First-principles data

Mo2Ru3 [I4/mmm], with the lattice vectors of V2Ru3
functional: HSE
density of states within about 0.2 eV of the Fermi level: 0.739 states/eV per atom

N4TaTi2Zr [Pmm2]
functional: LDA
density of states within about 0.2 eV of the Fermi level: 0.442 states/eV per atom

O2PbV [R-3m]
functional: WC
density of states within about 0.2 eV of the Fermi level: 1.005 states/eV per atom
mean Fermi velocity: 2.043 10⁵ m/s
spin polarisation near the Fermi level: 91.31 %
largest spin moment on one atom: 1.562 μB

AgPd3Ti2 [P4mm], with the lattice vectors of Hf2Pd3Ag
functional: BEEF-vdW
density of states within about 0.2 eV of the Fermi level: 0.573 states/eV per atom

CHf2N3Ti2 [Imm2], with the lattice vectors of Ti2Nb2CN3
functional: HSE
density of states within about 0.2 eV of the Fermi level: 0.247 states/eV per atom

CrB-type tantalum monoboride, -0.75% uniaxial strain parallel to [001]
functional: r²SCAN
density of states within about 0.2 eV of the Fermi level: 0.204 states/eV per atom
mean Fermi velocity: 6.763 10⁵ m/s
energy relative to the unstrained cell: 1.023 meV/atom
uniaxial stress, positive in tension: -3.756 GPa

As2Cd2Ge2P2PbSn [P1], +1.6% biaxial strain parallel to (100), zero out-of-plane strain
functional: GGA-PBEsol
density of states within about 0.2 eV of the Fermi level: 0.136 states/eV per atom
energy relative to the unstrained cell: 4.515 meV/atom
mean in-plane stress, positive in tension: 1.819 GPa

Ag5Ni [Cmmm], +0.75% isotropic strain within the (001) plane
functional: GGA-PBEsol
density of states within about 0.2 eV of the Fermi level: 0.385 states/eV per atom
energy relative to the unstrained cell: 0.499 meV/atom
mean in-plane stress, positive in tension: 0.609 GPa

PtSe3TeZr [P3m1]
functional: r²SCAN
density of states within about 0.2 eV of the Fermi level: 0.136 states/eV per atom

GaHf4P [I422]
functional: r²SCAN
density of states within about 0.2 eV of the Fermi level: 0.353 states/eV per atom
Drude plasma energy (mean over directions): 3.293 eV
Drude plasma energy (in the basal plane): 2.752 eV
Drude plasma energy (along c): 4.170 eV
resistivity times mean free path, ρλ (mean over directions): 20.54 10⁻¹⁶ Ω m²
resistivity times mean free path, ρλ (in the basal plane): 28.53 10⁻¹⁶ Ω m²

Pd5CdAs [P4/mmm]
functional: rVV10
density of states within about 0.2 eV of the Fermi level: 0.368 states/eV per atom

NiAs-type BiRh
functional: LDA+SOC
density of states within about 0.2 eV of the Fermi level: 0.641 states/eV per atom
mean Fermi velocity: 5.812 10⁵ m/s